First-principles data

According to DFT (r2SCAN), Ti2In2N [P-3m1, #164] has a volume of 16.4 Å³ per atom.

At the hybrid DFT (HSE06) level, GaGeO3 [P-31m] (temperature: 300) shows a lattice thermal conductivity along c at 300 K by the Boltzmann equation in HSE06 of 23.66 W/(m K).